DFT results

HSE06 run on Cs₂TlCl₃ (Immm, orthorhombic), biaxially strained by -0.75% in the (001) plane (remark: without LO-TO splitting) finished: top optical phonon = 123 cm-1
MACE-MPA-0 (machine-learned potential) run on AuCuGa2O4 (P-6m2), at 4 GPa (remark: without LO-TO splitting) finished: top optical phonon = 660 cm-1
HSE06 run on CoPtNiSi₃ (R3m, rhombohedral) (remark: without LO-TO splitting) finished: top optical phonon = 398 cm-1
r²SCAN run on HgNi (Pm3̄m, cubic) (remark: without LO-TO splitting) finished: top optical phonon = 176 cm-1
HSE06 run on LaZnGa (P4/nmm, tetragonal) (remark: without LO-TO splitting) finished: top optical phonon = 181 cm-1
PET-MAD-S 1.6 (machine-learned potential) run on In3Ga3P4Sb2 (P3m1), on the lattice of In3Ga3As4Sb2 (remark: without LO-TO splitting) finished: top optical phonon = 333 cm-1
PET-OMAD-S (machine-learned potential) run on Cd₂Zn₂Se₃Te (Pm, monoclinic), shear strain of +4.5% between the [001] and [010] directions (remark: without LO-TO splitting) finished: top optical phonon = 208 cm-1
PET-MAD-S 1.6 (machine-learned potential) run on SrCuPb (I41md), on the lattice of SrCuGe (remark: without LO-TO splitting) finished: top optical phonon = 257 cm-1
PET-OMat-S (machine-learned potential) run on SrRu2GeAs (I4mm), +3% biaxial strain in the (001) plane, other dimensions held (remark: without LO-TO splitting) finished: top optical phonon = 243 cm-1
PET-MAD-S 1.6 (machine-learned potential) run on In₂Te (R3̄m, rhombohedral) (remark: without LO-TO splitting) finished: top optical phonon = 115 cm-1
HSE06 run on RhCuTe₄ (P2/m, monoclinic) (remark: without LO-TO splitting) finished: top optical phonon = 232 cm-1
BEEF-vdW run on Pd₂CuSn₂ (P3̄m1, trigonal), at the lattice parameters of Pd₂AgSn₂ (remark: without LO-TO splitting) finished: top optical phonon = 166 cm-1